DFT results

Zr5CaN6 (C2/m, #12), (010) surface, d_slab = 9.7 Å by HISS (remark: doubtful) => density of states within about 0.2 eV of the Fermi level 0.254 states/eV per atom
W2VSi6 (C222, #21), (001) surface, d_slab = 12.9 Å by HISS => density of states within about 0.2 eV of the Fermi level 0.245 states/eV per atom
AgZr5 (P4/mmm, #123) by HISS => density of states within about 0.2 eV of the Fermi level 0.814 states/eV per atom
AlGaCa6 (I4/mmm, #139), (100) surface, d_slab = 10.5 Å by r²SCAN => density of states within about 0.2 eV of the Fermi level 0.759 states/eV per atom
NiPdCaP2, (100) slab, t ≈ 8 Å, outermost Ca atoms replaced with Ba by HSE => density of states within about 0.2 eV of the Fermi level 0.285 states/eV per atom
MoWNbSe6 (Cm, #8), freestanding sheet, 2 layers thick by r2SCAN+D3(BJ)-ATM (remark: doubtful: the average over energy may be far from the value at the Fermi level itself, and can even change the other way) => density of states within about 0.2 eV of the Fermi level 0.444 states/eV per atom
NiAgCu5 (R3m) by r²SCAN => density of states within about 0.2 eV of the Fermi level 0.415 states/eV per atom, spin polarisation near the Fermi level -21.38 %, largest spin moment on one atom 0.381 μB
Sn4Ag3 (C2/m, #12), (001) surface, d_slab = 11.1 Å by r2SCAN+SOC => density of states within about 0.2 eV of the Fermi level 0.339 states/eV per atom
ZnAu2MgBa, (100) slab, t ≈ 9 Å, outermost Au atoms replaced with Cd by GGA-PBEsol => density of states within about 0.2 eV of the Fermi level 0.624 states/eV per atom
Pd2P (Fm-3m) by rev-vdW-DF2 => density of states within about 0.2 eV of the Fermi level 0.695 states/eV per atom, mean Fermi velocity 5.589 10⁵ m/s
V2Sc (I4/mmm, #139) by rev-vdW-DF2 => density of states within about 0.2 eV of the Fermi level 0.985 states/eV per atom, mean Fermi velocity 2.733 10⁵ m/s
TaNb2W8 (C2/m), (110) surface, 9.3 Å film by r²SCAN => density of states within about 0.2 eV of the Fermi level 0.786 states/eV per atom
CoRu4 (R-3m, #166), (0001) surface, d_slab = 10.6 Å by GGA-PBEsol => density of states within about 0.2 eV of the Fermi level 1.426 states/eV per atom, spin polarisation near the Fermi level 1.06 %
CrIr2Zn (P4/mmm), (110) surface, 5.8 Å film by GGA-PBEsol (remark: doubtful) => density of states within about 0.2 eV of the Fermi level 0.970 states/eV per atom, spin polarisation near the Fermi level 22.20 %, largest spin moment on one atom 1.729 μB
Rh2KAs2 (I4/mmm, #139), (100) surface, d_slab = 7.9 Å by MS0 => density of states within about 0.2 eV of the Fermi level 0.670 states/eV per atom
CuThPO (P4/nmm, #129), (100) surface, d_slab = 7.7 Å by GGA-PBEsol => density of states within about 0.2 eV of the Fermi level 0.259 states/eV per atom
ZnNiCaSr (R3m, #160), (11-20) surface, d_slab = 6.3 Å by AM05 => density of states within about 0.2 eV of the Fermi level 0.641 states/eV per atom
Al4Co5Cr (P4/mmm, #123) by HSE => density of states within about 0.2 eV of the Fermi level 0.163 states/eV per atom, spin polarisation near the Fermi level 45.99 %, largest spin moment on one atom 1.646 μB
Bi2CuU (P4/nmm, #129), (100) surface, d_slab = 6.8 Å by HSE (remark: not the ground state) => density of states within about 0.2 eV of the Fermi level 0.287 states/eV per atom, spin polarisation near the Fermi level 3.76 %, largest spin moment on one atom 2.624 μB
BiYLa (P4/nmm, #129), (100) surface, d_slab = 4.6 Å by HISS => density of states within about 0.2 eV of the Fermi level 0.985 states/eV per atom
PdNi2 (P-3m1), (0001) surface, 12.4 Å film by GGA-PBEsol => density of states within about 0.2 eV of the Fermi level 1.592 states/eV per atom, spin polarisation near the Fermi level -73.48 %, largest spin moment on one atom 0.777 μB
Zr6C5O (C2/m, #12), (010) surface, d_slab = 14.8 Å by TM => density of states within about 0.2 eV of the Fermi level 0.372 states/eV per atom
PtNb4 (Fmmm, #69), (100) surface, d_slab = 6.9 Å by WC => density of states within about 0.2 eV of the Fermi level 1.409 states/eV per atom
Au3Sc (Pmmn, #59), (100) surface, d_slab = 9.6 Å by HSE => density of states within about 0.2 eV of the Fermi level 0.340 states/eV per atom
TiNiSi2, (100) film, about 11 Å thick (on the ordered crystal's own axes), with Zr for the outermost Ti by rev-vdW-DF2 => density of states within about 0.2 eV of the Fermi level 0.711 states/eV per atom
SnZr3, (001) slab, t ≈ 10 Å, outermost Sn atoms replaced with Ge by HSE => density of states within about 0.2 eV of the Fermi level 0.810 states/eV per atom
CoCr2Te4, (001) film, about 12 Å thick (on the ordered crystal's own axes), with S for the outermost Te by GGA-PBEsol => density of states within about 0.2 eV of the Fermi level 0.675 states/eV per atom, spin polarisation near the Fermi level 49.94 %, largest spin moment on one atom 2.992 μB
CaPtAl, (100) film, about 7 Å thick by HISS+SOC => density of states within about 0.2 eV of the Fermi level 0.524 states/eV per atom
ScCaSb (I4/mmm, #139), (001) surface, d_slab = 16.0 Å by mBEEF => density of states within about 0.2 eV of the Fermi level 1.071 states/eV per atom
SnLaSe (P4/nmm, #129), (100) surface, d_slab = 12.5 Å by HSE12 => density of states within about 0.2 eV of the Fermi level 0.343 states/eV per atom
FeMnS2 (P-4m2, #115) by r2SCAN+D3(BJ) => density of states within about 0.2 eV of the Fermi level 0.891 states/eV per atom, mean Fermi velocity 2.885 10⁵ m/s, spin polarisation near the Fermi level -8.73 %, largest spin moment on one atom 3.609 μB
IrPt (P4/nmm), (100) surface, 6.8 Å film by r²SCAN => density of states within about 0.2 eV of the Fermi level 1.403 states/eV per atom